Simulation summary

crystal  case  functional  remark  result
N vacancy complexed with added sulfur near the interface of a Si3N4 film with its Si(001) substrate  depth in Si = 0.1 Å, relative to interface 1  DFT (r2SCAN)  one site in one model; not checked against measurements  passivation reaction energy (negative if exothermic) exchanging atoms with orthorhombic S8 (Fermi level at mid-gap of Si) -3.02 eV; passivation reaction energy (negative if exothermic) from H2S, releasing H2 (Fermi level at mid-gap of Si) -2.74 eV
CH3C(CH2)OH* → CH3C(CH)OH* + H* on Ir(111)  -  RPBE//rev-vdW-DF2  -  activation energy from the adsorbed reactant 0.59 eV; transition-state energy referenced to the vapour-phase reactant 0.29 eV